compound, case, method, remark, surface stress along the cell's 6.76 Å edge (positive if tensile) [N/m], surface stress perpendicular to the cell's 6.76 Å edge (positive if tensile) [N/m], magnitude of the shear surface stress along the cell's 6.76 Å edge [N/m]
a free-standing (-111) film of 5 cation layers cut from monoclinic (P21/c) ZrO2, with 2 × (O replaced by NH) on each face per 44 Å² cell, r2SCAN+rVV10, not checked against measurements, 2.71, 2.64, 0.11